PtNi$_4$ intermetallic (I4/m) by r²SCAN → theoretical electronic band gap 0.00 eV
VW$_2$Si$_3$C$_6$ (P3m1) by SCAN → theoretical electronic band gap 0.00 eV
ordered Cs$_{2.5}$K$_{0.5}$Sb (P$\bar{6}$m2) by TM → theoretical electronic band gap 0.00 eV
HgGeSb$_2$ (I$\bar{4}$2d) by BLYP → theoretical electronic band gap 0.00 eV